{"compound": "BaAu2", "space_group": "P6/mmm, No. 191", "method": "optB88-vdW", "computed energy gap [eV]": 0.00}
{"compound": "LaCoPtAs2", "space_group": "I-4m2, No. 119", "method": "DFT-HSE06", "computed energy gap [eV]": 0.00}
{"compound": "KInS", "space_group": "P21/m, No. 11", "system": "+3% biaxial strain parallel to (001)", "method": "DFT-r2SCAN", "computed energy gap [eV]": 1.12}
{"compound": "Ca2MgNSb", "space_group": "P4/mmm, No. 123", "method": "N12-SX", "computed energy gap [eV]": 0.00}
{"compound": "ScInAl2N4", "space_group": "P-4m2, No. 115", "system": "7.5 GPa", "method": "DFT-PBEsol", "computed energy gap [eV]": 2.07}
{"compound": "tungstenite (tungsten(IV) sulfide)", "space_group": "P63/mmc, No. 194", "method": "DFT (LDA)", "computed energy gap [eV]": 0.96, "expt.": "band gap 1.4 eV (bulk, indirect)"}
{"compound": "CsKH2", "space_group": "R3m", "method": "DFT-HSE06", "computed energy gap [eV]": 3.69}
{"compound": "scheelite lutetium orthoniobate", "space_group": "I41/a, No. 88", "system": "-0.5% biaxial strain parallel to (001)", "method": "DFT-HSE06", "computed energy gap [eV]": 5.38}
{"compound": "NaLaIn2Cl6", "space_group": "R3, No. 146", "method": "DFT-HSE06", "computed energy gap [eV]": 4.69}
{"compound": "CsRbSrSe2O8", "space_group": "R3m, No. 160", "method": "AM05", "computed energy gap [eV]": 4.21}
{"compound": "TiAu5", "space_group": "Cmmm, No. 65", "system": "5 GPa", "method": "DFT-r2SCAN", "computed energy gap [eV]": 0.00}
{"compound": "lanthanum yttriate (LaYO3)", "space_group": "P-6m2, No. 187", "method": "DFT (LDA)", "computed energy gap [eV]": 1.68}
{"compound": "Mn2RhB2", "space_group": "Cmmm, No. 65", "system": "strained +3% in shear between [010] and [001]", "method": "DFT-r2SCAN", "computed energy gap [eV]": 0.00}
{"compound": "Sc2MoAl5", "space_group": "I4mm, No. 107", "system": "in the Sc2MoGa5 lattice", "method": "DFT-PBEsol", "computed energy gap [eV]": 0.00}
{"compound": "ordered W0.5Mo0.5", "space_group": "R3, No. 146", "method": "DFT-r2SCAN", "computed energy gap [eV]": 0.00}
{"compound": "In2GaSb3", "space_group": "P3m1, No. 156", "method": "MN12-SX", "computed energy gap [eV]": 0.00}
{"compound": "InGa2Al2P3Sb2", "space_group": "Cm, No. 8", "method": "DFT-HSE06", "computed energy gap [eV]": 0.72}
{"compound": "tungsten monocarbide (WC)", "space_group": "Cmcm, No. 63", "system": "in the WB lattice", "method": "mBEEF", "computed energy gap [eV]": 0.00, "expt.": "unstrained WC (P-6m2): band gap 0 eV (a metal, no gap)"}
{"compound": "HfZr4S3Se7", "space_group": "P3m1", "system": "+1% uniaxial strain along [11-20]", "method": "r2SCAN+rVV10", "computed energy gap [eV]": 0.64}
{"compound": "CuScSn", "space_group": "P63mc, No. 186", "system": "in the CuTiSn lattice", "method": "DFT-HSE06", "computed energy gap [eV]": 0.00}
{"compound": "BeZnSe2", "space_group": "I-42d, No. 122", "method": "DFT-HSE06", "computed energy gap [eV]": 3.62}
{"compound": "InGa2P3", "space_group": "Cc, No. 9", "method": "SOGGA11-X", "computed energy gap [eV]": 3.89}
{"compound": "CsKIn2Pb2", "space_group": "P4mm, No. 99", "method": "SOGGA", "computed energy gap [eV]": 0.00}
{"compound": "orthorhombic lanthanum indium oxide", "method": "r2SCAN+D3(BJ)-ATM", "computed energy gap [eV]": 3.50}